Formula, System, Theory, Remark, "E(+2/0) − E_V, with E_V of Ge [eV]", CTL (+2/0) depth below the Ge CBM [eV], "Trap energy E_T − E_V for the +2/0 transition, with respect to the a-GeO2 valence band [eV]", Depth of the (+2/0) defect level below the conduction band edge of amorphous GeO2 [eV]
oxygen vacancy near the interface of germanium (111) with GeO2, "2-coordinated site (all Ge) in amorphous GeO2, 3.0 Å away from interface 1", HSE06, one site in one model; one charge is only metastable; not converged with the cell's size; this method missed its lab check, -0.89, 1.56, 2.49, 2.69